Crystal & Symmetry & Theory & Result & expt. \\
\hline
scheelite-type scandium orthovanadate & I41/a & r2SCAN+U & density 4.25 g/cm³; energy above competing phases 22 meV/atom & ScVO4 (I41/amd): density = 3600 kg/m³, or 3.6 g/cm³ \\
Ti4W8Au3 & I4/mmm & GGA-PBEsol & density 15.76 g/cm³; energy above competing phases 21 meV/atom; states at Fermi level 0.54 per eV per atom & - \\
Nb2BC & Cmcm & r2SCAN+rVV10 & density 7.56 g/cm³; energy above competing phases 34 meV/atom; cohesive energy 7.64 eV/atom; states at Fermi level 0.34 per eV per atom & - \\
ordered In0.5Ga0.25Al0.25As & I-4 & r²SCAN & density 5.11 g/cm³; energy above competing phases 7 meV/atom; cohesive energy 3.30 eV/atom & - \\
Ge1 Sn1 Sr1 & P3m1 & r2SCAN+rVV10 & density 5.36 g/cm³; energy above competing phases 2 meV/atom; cohesive energy 3.76 eV/atom; states at Fermi level 0.07 per eV per atom & - \\
Pd1 S8 Ta4 & P63/mmc & r²SCAN & density 7.49 g/cm³; energy above competing phases -10 meV/atom; cohesive energy 5.72 eV/atom; states at Fermi level 0.46 per eV per atom & - \\
As1 Be2 Br1 & I-42d & r2SCAN+rVV10 & density 3.88 g/cm³; energy above competing phases 117 meV/atom; cohesive energy 3.51 eV/atom & - \\
Mo2 Nb2 O11 & Pmn21 & r²SCAN & density 4.34 g/cm³; energy above competing phases 17 meV/atom; cohesive energy 6.13 eV/atom & - \\